Computed values

Hf2ZrSiO8 [I-4m2], +1.5% biaxial strain parallel to (001)
functional: vdW-DF-cx
reciprocal of the direction-averaged inverse hole effective mass: 4.279 m0

InZnSiN3 [Cc]
functional: r2SCAN meta-GGA
reciprocal of the direction-averaged inverse hole effective mass: 0.812 m0